DFT results

Task: estimate the rev-vdW-DF2 result for an ordered monolayer of the carboxylic acid C12H24O2 (R-COOH → RCOO* + ½ H2, R = undecyl) on bare Ag(111) (5.56 molecules per nm², 2 per cell) (remark: this kind of calculation missed its lab check; such changes were mostly too negative).
Answer: WF shift vs. uncoated substrate -0.27 eV

Task: estimate the detailed balance with unit sticking on RPBE//rev-vdW-DF2 result for Al(N(CH3)2)2(EtCp) adsorbed on Al-terminated NiAl(100) (remark: the same calculation in rev-vdW-DF2 missed its lab check on binding energies; an adsorbate's ring lies on the surface, and has nearly left its metal; some starts fell apart, so it may be short-lived).
Answer: log10 of the rate constant for desorption in s⁻¹ at 200 °C 4.7, log10 of the rate constant for desorption in s⁻¹ at 300 °C 8.0 and log10 of the rate constant for desorption in s⁻¹ at 400 °C 10.2

Q: What does r²SCAN give for a chlorine interstitial defect in MoSi₂ (moly disilicide) (I4/mmm) (under 1 bar of Cl2, if no compound forms) (remark: not checked against measurements)?
A: The log₁₀ c_eq (dissolved Cl atoms per host atom, T = 100 °C) is -116.5, the log₁₀ c_eq (dissolved Cl atoms per host atom, T = 400 °C) is -66.4 and the log₁₀ c_eq (dissolved Cl atoms per host atom, T = 800 °C) is -43.1.

Task: estimate the LAK on r2SCAN geometries result for an In atom (bonded to 5 O; 3.54 Å from the defect) at an O vacancy (charge +2; the missing O was bonded to 2 In and 1 Zn; nearest metals Zn at 1.9 Å, In at 2.2 Å, In at 2.3 Å, In at 3.2 Å and In at 3.5 Å) in amorphous 10:1:1 indium-gallium-zinc oxide (remark: such values missed their lab check, which had only other elements; a learned potential made the glass).
Answer: ¹¹⁵In NQCC (C_Q) -169 MHz

Q: What does r²SCAN give for an O vacancy with added F near the interface of monoclinic HfO₂(001) on amorphous SiO₂ (0.6 Å into the amorphous SiO2 from interface 1) (remark: one site in one model; a metastable level in HSE06; the same calculation in HSE06 missed its lab check)?
A: The (+1/0) charge transition level above the VBM of monoclinic HfO₂ is 4.51 eV.

Q: What does HSE06 on r2SCAN geometries give for an O atom (bonded to 2 In and 2 Zn; 3.22 Å from the defect) at an O vacancy with one H 2.1 Å away (charge -1; as H on metal; the missing O was bonded to 2 In and 2 Zn; the metals nearest to the vacant site are In at 1.4 Å, Zn at 2.2 Å, Zn at 2.6 Å, Zn at 2.7 Å and In at 2.7 Å) in amorphous 5:1:6 indium-gallium-zinc oxide (remark: such values missed their lab check; a learned potential made the glass; the structure isn't a minimum in HSE06; it may ionize in a larger cell; metals trap two of the electrons, and in HSE06 such forms are almost never as stable as charge +1)?
A: The electric quadrupole coupling constant C_Q of the O-17 nucleus is 2.65 MHz.

Q: What does BEEF-vdW on rescaled rev-vdW-DF2 geometries give for substitutional Zr at a top-layer Al site of the Al/Co-terminated CoAl(110) surface (remark: the same calculation in rev-vdW-DF2 missed its lab check on pure metals)?
A: The energy to replace one aluminum atom with zirconium using the elemental solids as reservoirs is -0.06 eV and the energy change on moving the impurity to this site from an equivalent site 4.1 Å below the surface is -1.01 eV.

Q: What does r2SCAN+rVV10 give for the band of the Ge-Si stretch of SiH bonded to two Cl and Ge (one mode per cell) at the reacting site after the step SiH2Cl2(g) → SiHCl2* + H* (at two bonded surface atoms (bare Ge and bare Ge)) on otherwise H-covered Si(110) (1.3 nm² cell) (remark: the product may have lower forms)?
A: The average interatomic distance in the bonds that stretch is 2.399 Å, the bond-parallel Cartesian force constant k_∥ between the two bonded atoms is 7.9 eV/Å² and the assigned motion's contribution to the vibrational band is 67 %.

Q: What does r²SCAN give for an O atom (bonded to 3 Ga; 3.13 Å from the defect) at an O vacancy (charge 0; the missing O was bonded to 1 In, 1 Ga and 1 Zn; nearest metals In at 1.3 Å, Ga at 1.7 Å, Zn at 3.2 Å, In at 3.4 Å and Zn at 3.5 Å) in amorphous 1:2:1 indium-gallium-zinc oxide (remark: not checked against measurements; a learned potential made the glass; includes a lasting rearrangement of the glass; with the core hole its sign may differ)?
A: The ΔE_B(O 1s, initial state) with respect to the pristine-film O average is 0.10 eV and the initial-state O 1s core-level shift (CLS) from the same atom's binding energy in the pristine structure is -0.10 eV.

Q: What does r²SCAN give for a Ga atom (bonded to 4 O at 1.80 to 1.93 Å) in amorphous Ga-Zn-O with Ga:Zn = 5:1 (defect-free, quenched sample 7) (remark: such values missed their lab check; a learned potential made the glass)?
A: The ⁷¹Ga quadrupolar coupling constant C_Q is -19.1 MHz and the EFG asymmetry parameter η is 0.75.

Task: estimate the r²SCAN result for N on O's site in ZrSiO4 (I41/amd) (net spin 0 μB at charge +5 and 1 μB at charge +4, in a metastable form at charge +4) (remark: it has rearranged away from the named sites; the same atoms are lower as another defect; an unsure charge correction).
Answer: generalized coordinate change ΔQ, charge states +5/+4 9.74 amu^½ Å and maximum displacement of any atom between the q = +5 and q = +4 geometries 1.32 Å

Task: estimate the RPBE//rev-vdW-DF2 result for AlH₂(N(CH₃)₃)* → AlH₂* + N(CH₃)₃* on the Pt(111) surface (remark: a pose with a barely broken bond is lower; the path may rise further; only an estimate, as no saddle converged; further bonds break past the saddle).
Answer: activation barrier relative to the adsorbed reactant 0.45 eV

Q: What does r2SCAN+rVV10 give for AlN:Mg,Hf (16.7 and 16.7 cat%, respectively), layered hexagonal structure with the layers fixed flat (clamped to the wurtzite phase's (0001) plane at 0% biaxial strain, one quasi-random Al32Mg8Hf8N48 cell)?
A: The effective coordination number of nitrogen is 3.6 and the mean bond length of nitrogen atoms is 1.894 Å.

Task: estimate the r2SCAN on r2SCAN+rVV10 geometries result for the adsorbed product of the step O-H* + (O)2Zr(C5H5)(NMe2)* → (O)3Zr(C5H5)* + HNMe2 (earlier: ZrCp(NMe2)3 binds at O-H and loses NMe2 as HNMe2, then the grafted group loses NMe2 as HNMe2 to another O-H) on amorphous SiO₂ surface at a coverage of 4.1 OH per nm² (coverage 0.69 per nm²) (remark: one small patch, and a learned potential made the glass; the surface is metastable, as it has a lower form; the product may have lower forms).
Answer: ΔE_vac (adsorbate-covered minus adsorbate-free surface) -0.39 eV

Q: What does rev-vdW-DF2 give for Al(CH3CH(CH2)CH3)2(dmap) adsorbed on Al/Cu-terminated η2-CuAl(001) (axes b < c < a) (dmap: 1-dimethylamino-2-propoxide)?
A: The shortest interfacial Al–Cu bond, adsorbate Al to surface Cu is 2.46 Å, the nearest-neighbor distance from adsorbate Al to surface Al is 2.92 Å, the shortest interfacial O–Al bond, adsorbate O to surface Al is 1.89 Å, the shortest interfacial N–Al bond, adsorbate N to surface Al is 2.19 Å, the d_max(Al-C) within the adsorbate is 2.05 Å and the longest carbon-carbon bond length in the adsorbate is 1.54 Å.

Task: estimate the r²SCAN result for the recoil ejection of Mg from the surface of hydroxylated MgO(111), with 13.1 bridging OH per nm² (kick along the outward normal to the Mg atom, which has 6 Mg-O bonds to the surface and lies 2.02 Å below the highest atom, 0.91 nm² cell at 0 K) (remark: not checked against measurements).
Answer: rigid dissociation energy for loss of neutral Mg (no atoms relaxed) 12.16 eV